{"formula": "tetragonal GaRh2BaAs", "sg": "No. 107", "case": "substitutional mercury impurity at the gallium site, 1 out of 5", "xc": "HSE06", "ΔE_sub [eV]": 1.30}
{"formula": "tetragonal AlFeSi", "sg": "No. 107", "case": "neutral antisite iron on the silicon sublattice, supercell size: 27 atoms, reference: pure elements", "xc": "TM", "remark": "doubtful: it includes the strain energy of another functional's geometry", "defect formation energy [eV]": 0.40}
{"formula": "tetragonal MoCs2OBr5(100) surface", "sg": "No. 107", "case": "11.2 Å slab", "xc": "r2SCAN", "maximum local spin moment [μ_B]": 0.475}
{"formula": "hexagonal titanium monosulfide (TiS)", "sg": "No. 187", "case": "substitutional bromine impurity at the sulfur site, 1 out of 18", "xc": "r2SCAN", "electronic DOS in a window of about ±0.4 eV centered on the Fermi energy [states/eV per atom]": 0.314}
{"formula": "RbCrSe2", "sg": "R3m", "case": "(11-20) surface, 3.8 Å film", "xc": "r2SCAN+SOC", "magnetic moment [μB per atom]": 0.75}
{"formula": "orthorhombic Ga3In2AsSb4", "sg": "No. 44", "case": "neutral antisite indium on the antimony sublattice (site 3 of 4), 30-atom host supercell", "xc": "PBEsol", "calculated energy gap between occupied and unoccupied states [eV]": 0.000}
{"formula": "orthorhombic Pd11V(010) surface", "sg": "No. 65", "case": "5.8 Å slab", "xc": "HSEsol", "calculated energy band gap [eV]": 0.00}
{"formula": "trigonal GaRh3Sc2(10-10) surface", "sg": "No. 164", "case": "3.8 Å slab", "xc": "vdW-DF2", "remark": "doubtful: it includes the strain energy of another functional's geometry", "surface energy per unit area [J/m^2]": 1.49}
{"formula": "monoclinic HfTl2Se3", "sg": "No. 11", "case": "two-dimensional (2D) nanosheet, 2-layer stack", "xc": "r2SCAN+rVV10", "calculated energy band gap [eV]": 0.88}
{"formula": "rhombohedral VTiTa3C5", "sg": "No. 160", "case": "neutral tantalum vacancy (site 2 of 3), 40-atom host supercell", "xc": "mBEEF", "remark": "doubtful: the cells may differ in a second way, such as a distortion that only some of them made, so their differences needn't come from the stated change", "electronic DOS in a window of about ±0.4 eV centered on the Fermi energy [states/eV per atom]": 0.314}
{"formula": "orthorhombic In2Au3Sb(010) surface", "sg": "No. 63", "case": "11.1 Å slab", "xc": "PBEsol", "E_vac − E_F [eV]": 4.24}
{"formula": "Sr2Cu2HfSe5", "sg": "C2/m", "case": "Co substituting for Cu, 25% Co", "xc": "HSE06", "calculated max. energy gap near E_F [eV]": 0.644, "calculated energy gap between occupied and unoccupied states [eV]": 0.644, "total magnetic moment per cell [μ_B]": 2, "maximum local spin moment [μ_B]": 1.973}
{"formula": "tetragonal Pd4Pt4Fe(110) surface", "sg": "No. 139", "case": "17.4 Å slab", "xc": "optPBE-vdW", "electronic DOS in a window of about ±0.2 eV centered on the Fermi energy [states/eV per atom]": 1.126, "spin polarization ratio near the Fermi energy [%]": -8.89, "maximum local spin moment [μ_B]": 3.222}
{"formula": "orthorhombic Zn4CdSeTe4(100) surface", "sg": "No. 44", "case": "8.6 Å slab", "xc": "HSEsol", "conduction band minimum below the vacuum level [eV]": 3.42}
{"formula": "Lu3AlN", "sg": "Pm-3m", "xc": "r2SCAN", "electronic DOS in a window of about ±0.4 eV centered on the Fermi energy [states/eV per atom]": 0.370}
{"formula": "ZrSe3", "sg": "P21/m", "xc": "rVV10", "remark": "doubtful: the result may have an error that comes from the set-up or the analysis", "electronic DOS in a window of about ±0.4 eV centered on the Fermi energy [states/eV per atom]": 0.114}